Calculated properties

We ran r2SCAN+U on ZnMnSiO5 (P-1, #2) and found that its mean Bader charge (Zn) is 1.40 e, its mean Bader charge (Mn) is 2.09 e, its mean Bader charge (Si) is 3.32 e and its mean Bader charge (O) is -1.36 e.
When Mg3Rh2Ga2 (R-3m) is calculated with r²SCAN, the nearest neighbours (Rh–Ga) is 2.52 Å, the nearest neighbours (Mg–Rh) is 2.79 Å and the nearest neighbours (Mg–Mg) is 2.81 Å.